Si2H6* dissociation into SiH3SiH2* and H* on the Si-terminated (112) surface of tetragonal WSi2 with 12.9 preadsorbed O atoms per nm², slab cell with a surface area of 1.24 nm²; r²SCAN+rVV10//rev-vdW-DF2 (remark: not checked against measurements; the surface itself rearranges; may include a further rebuilding of the surface); ΔrE for separately adsorbed species: -0.30 eV
hydroxylated monoclinic (-111) HfO2 with surface densities of 2.3 × 10¹⁴ cm⁻² terminal OH, 2.3 × 10¹⁴ cm⁻² bridging OH and 2.3 × 10¹⁴ cm⁻² H2O, C atom (bonded to 2 O and C) of intact adsorbed acetic acid, adsorption density 0.76 nm⁻²; HSE06 ΔSCF on r²SCAN+rVV10 geometries (remark: its lab check passed, but had no case like this; at best metastable, as a reacted form is lower; less sure, as electrons probably drifted into a level that the hole pulls down); C 1s core ionization energy (relative to the vacuum level of the surface with no adsorbate, calibrated using one experimental peak): 294.53 eV
amorphous-phase Ga2O3, O atom (of a hydroxyl; neighbours Ga at 1.92 Å (which has 5 O), Ga at 1.96 Å (3 O); H at 0.976 Å; 0.98 Å from the defect) at interstitial H (charge -1; as a hydroxyl; nearest metals Ga at 2.4 Å, Ga at 2.5 Å, Ga at 2.7 Å, Ga at 2.9 Å and Ga at 3.2 Å); r²SCAN ΔSCF (remark: a learned potential made the glass; metals trap two of the electrons; includes a lasting rearrangement of the glass; without the cell's charged background, about 0.2 eV higher per unit of positive charge); O 1s binding energy relative to the average for oxygen in the defect-free film: 1.05 eV
SiH2Cl2 oxidative addition at Rh(Me-amd)(CO)2 forming RhH(Me-amd)(SiHCl2)(CO)2 in the gas phase, Me-amd: N,N'-dimethylacetamidinate; PW6B95-D3(BJ)//ωB97X-D3(BJ) (remark: the same calculation in ωB97M-V missed its lab check on transition metals' reaction enthalpies); ΔrH(298 K): -28.7 kJ/mol
GaSb(110) clean surface, reaction Sb(CH3)3(g) → Sb(CH3)2* + CH3* (dissociative adsorption; Sb(CH3)2 goes to the Sb atom and CH3 to the Ga atom) at two bonded surface atoms (bare Ga and bare Sb), in-plane supercell area 1.58 nm²; r²SCAN+rVV10; transition-state Bader charge of the reacting Ga atom: 0.48 e; transition-state Bader charge of the reacting C atom: -0.42 e
amorphous InGaZnO_x (In/Ga/Zn molar ratio 2/1/1), O atom (neighbours Ga at 1.87 Å (which has 5 O), In at 2.08 Å (4 O), In at 2.21 Å (5 O); 1.61 Å from the defect) at an O vacancy (charge +2; the missing O was bonded to 2 In, 1 Ga and 1 Zn; nearest metals In at 2.1 Å, Ga at 2.4 Å, In at 2.7 Å, Zn at 2.7 Å and In at 3.5 Å), 1 eV broadening, energies calibrated against the measured ZnO peak; LAK with a full core hole on r²SCAN geometries (remark: not checked against measurements; a learned potential made the glass); O K-edge absorption intensity at the top of peak 1 of 3 (as a cross section): 1.09 Mb; X-ray absorption cross-section σ at the 2nd of 3 O K-edge peaks: 0.61 Mb; O K-edge absorption cross section at the 3rd of 3 peaks: 0.47 Mb
surface reaction CH3CH2I_ads → CH2CH2I_ads + H_ads on single-crystal Pt(111); rev-vdW-DF2 (remark: not checked against measurements); ΔrE for separately adsorbed species: -0.05 eV
cubic yttrium(III) oxide, beryllium interstitial, most stable configuration on the diffusion path; DFT (r2SCAN) (remark: a rival form or path lies close; not checked against measurements); P_min (q = +2, EF at VBM), lowest principal value of the elastic dipole tensor Pij (P > 0 for expansion): 4.2 eV; middle of the three eigenvalues of the elastic dipole P, charge state q = +2, Fermi level pinned at the VBM, P > 0 for expansion: 7.4 eV; largest principal value of the elastic dipole tensor in charge state +2 with the Fermi level at the VBM (positive for lattice expansion): 9.3 eV
amorphous Ru54W36C10, melt-quenched; r²SCAN on PBEsol geometries (remark: a learned potential made the glass); electronic DOS N(εF) per atom: 0.72 states/(eV atom)
h-boron nitride, pair made of oxygen substituting for nitrogen and silicon substituting for boron, at the measured lattice, charge -1, spin 1/2, about C1 symmetry, nucleus: B with 3 N at 1.52 to 1.53 Å, 2.16 Å from the atom with the most spin; r²SCAN on HSE06 geometries (remark: this charge is never the stable one; in a test radical the isotropic part was over 25% off the all-electron value); isotropic ¹¹B hyperfine coupling constant: 72.5 MHz; b(¹¹B) (A∥ = a + 2b): 8.93 MHz
α-cristobalite SiO2(101) slab with 4.9 single Si–OH groups per square nanometer of surface, reaction Si-O-H* + SiH3(NiPr2) → Si-O-SiH3* + HNiPr2 (next cycle's ligand exchange; following O-H* + SiCl4 → O-SiCl3* + HCl and then O-SiCl3* + H2O → O-SiCl2(OH)* + HCl and then O-SiCl2(OH)* + H2O → O-SiCl(OH)2* + HCl and then O-SiCl(OH)2* + H2O → O-Si(OH)3* + HCl; the grafted Si is bonded to one O of the surface), A_cell = 1.63 nm²; r²SCAN+rVV10; change in outward dipole moment per cell from the pre-reaction to the post-reaction surface (any gaseous product removed): -0.26 e Å
baddeleyite (zirconium oxide), pair made of carbon substituting for oxygen and strontium substituting for zirconium, charge -1, spin 1/2, on the O site with 3 Zr at a mean 2.09 Å, about C1 symmetry, nucleus: Zr with 7 O at 2.05 to 2.27 Å, 3.13 Å from the atom with the most spin; DD-PBE0 on HSE06 geometries (remark: the isotropic part is numerically unsure by about 3 MHz; the isotropic part lacks core polarization); isotropic hyperfine parameter a for zirconium-91: -15.3 MHz
gaseous MoOF, name: fluorooxomolybdenum; binary-encounter-Bethe (BEB) theory on G0W0 levels//ωB97X-D3(BJ) (remark: not checked against measurements); maximum total electron-impact ionization cross section: 7.71 Å²; electron energy at the peak of the ionisation cross section: 90 eV
amorphous InZnO_x (In/Zn = 1/1), O atom (bonded to 2 In and 2 Zn; 2.69 Å from the defect) at interstitial H (charge -1; as H on metal; nearest metals Zn at 1.6 Å, In at 2.0 Å, Zn at 2.4 Å, Zn at 2.7 Å and Zn at 3.1 Å); HSE06 on r²SCAN geometries (remark: such values missed their lab check; a learned potential made the glass; usually not the lowest form at this charge; includes a lasting rearrangement of the glass); ¹⁷O quadrupole coupling constant (C_Q): -0.62 MHz
InAlP2 (P-4m2) with O on 1.56% of the P sites (3.4×10²⁰ cm⁻³), ordered alloy, periodic array of neutral dopants, at the undoped r2SCAN lattice, no spin-orbit coupling; LAK on r²SCAN geometries (remark: not checked against measurements); energy of the conduction valley at 0.21 of the way from Γ to Z relative to the band edge in the undoped host: 0.137 eV; Δ(E_valley − E_CBM) on doping for the conduction valley at fraction 0.21 from Γ toward Z: -0.018 eV; energy of the R conduction valley above the CBM, undoped host: 0.323 eV; change on doping of the conduction-band valley energy at R relative to EC: 0.028 eV
wurtzite-phase Al0.67Sc0.33N in which phosphorus occupies 2.08% of the anion positions, cell relaxed to zero stress, single Al32Sc16PN47 SQS, all units switched together via the layered hexagonal phase; r²SCAN+rVV10; mean anion shift relative to the cation sublattice: 1.032 angstrom; path-averaged effective charge of an anion: -3.02 e
bare θ-TaN(0001), ending in Ta, ordered monolayer of the phosphonic acid C12H27O3P (R-PO(OH)2 → RPO3H* + ½ H2, R = dodecyl), 3.36 molecules per nm², 1 per cell; r²SCAN+rVV10 on rev-vdW-DF2 geometries (remark: not checked against measurements); φ (uncoated substrate): 5.25 eV
[Co(C2H4NO2)3]- (solvent: water), octahedral, quartet, ligand bound by 3 amine N and 3 carboxyl O; ligand, in any protonation state: glycinate; ωB97M-V/SMD//B3LYP-D4 with no outer waters; orbital energy of the HOMO: -8.643 eV; E_LUMO (possibly a diffuse state): 0.899 eV; continuum-model energy of solvation: -365.4 kJ/mol; μ (center-of-mass origin): 12.89 D
short-circuited RuO2(100)/Pca2_1-HfO2(001)/RuO2(100) heterostructure with each electrode terminated by its O plane, 8 cation planes thick, rutile RuO2 strained to fit the film, abrupt single-domain model, polarization counted from cubic fluorite, polarized from bottom to top, with one O moved from the film's outermost layer into the electrode at the top interface, one per 79 Å², neutral cell; RPBE on r²SCAN+rVV10 geometries (remark: the same calculation in r2SCAN+rVV10 missed its lab check; an electrode reconstructed; an energy is sensitive to spin); O transfer energy from the film into the electrode: 5.35 eV
amorphous In-Ga-Zn oxide (In:Ga:Zn = 2:3:1), Zn atom (bonded to 5 O; 3.64 Å from the defect) at interstitial H (charge +1; as a hydroxyl; nearest metals Zn at 2.3 Å, Ga at 2.6 Å, In at 2.6 Å, In at 2.7 Å and Ga at 2.9 Å); DFT (r2SCAN) (remark: such values missed their lab check; a learned potential made the glass; the sign means little, as η is near 1); C_Q (e²qQ/h) of ⁶⁷Zn: -6.1 MHz; η (EFG): 0.91
thermal ALD of CuAl on Al/Cu-terminated η2-CuAl(001) (axes b < c < a) from Cu(hfac)(vtms), then Al(CH3)3, then H2, doses: 10 Pa for 2 s then 100 Pa for 10 s then 100 Pa for 10 s, with 5 s purges, hfac: hexafluoroacetylacetonate, vtms: vinyltrimethylsilane, SiC5H12; a mean-field microkinetic model on optB88-vdW//rev-vdW-DF2 (worse than guessing on published processes) (remark: this model missed its lab check; the precursor already loosens a ligand as it lands; the model has no sink for the precursor's carbon, so any that stays limits growth; saturation is unsure, as dense layers rebuild the surface; no growth of CuAl, with solid C favoured; that may be false, as this functional puts deposition too far uphill); net Al GPC at 300 °C: 0.021 atoms/nm²; net Cu GPC at 300 °C: 0.018 atoms/nm²
AlN(0001) with 75% of the top-layer Al atoms terminated by OH and 25% by H2O, etch step *Al + *OH + HCl(g) → *Al-Cl + H2O(g) (HCl turning OH into H2O), A_cell = 1.00 nm²; r²SCAN+rVV10 (remark: other bonds change too; the polar slab has an unscreened field; the saddle covers only a later part of the step; the saddle may be that of another motion; the surface is metastable, as it has a lower form); zero-point correction to the activation barrier (from the start of the path): 0.01 eV; zero-point correction to the barrier measured from the separated reactants: 0.13 eV
amorphous InGaZnO_x (In/Ga/Zn molar ratio 1/3/2), Zn atom (with a share of the trapped electrons; neighbours O at 1.97, 1.98 and 2.19 Å; nearest metal In at 2.62 Å; 2.77 Å from the defect) at interstitial H (charge -1; as a hydroxyl; nearest metals Zn at 2.4 Å, Ga at 2.4 Å, In at 2.7 Å, Zn at 2.8 Å and Zn at 2.8 Å); HSE06 ΔSCF on r²SCAN geometries (remark: not checked against measurements; a learned potential made the glass; metals trap two of the electrons, and in HSE06 such forms are almost never as stable as charge +1; without the cell's charged background, about 0.2 eV higher per unit of positive charge); Zn 2p binding energy relative to the average for zinc in the defect-free film: -0.12 eV
rutile-type TiO2 with 1 Pb on the Ti sublattice and 2 F on the O sublattice per 16-formula-unit cell, lowest-energy arrangement identified, zero stress, space group C2, ideal rutile cell setting with a ≤ b; DFT (LDA) (remark: not checked against measurements; the rutile cell can't hold a distortion that may lower it; undoped rutile TiO2 comes out much too soft; includes local shifts around the defects); site-averaged Ti polar displacement δa: 0.001 angstrom; average b-axis polar displacement of titanium atoms: 0.001 angstrom; site-averaged Ti polar displacement δc: 0.000 angstrom; point-charge polarization with formal ionic charges: 0.3 μC/cm2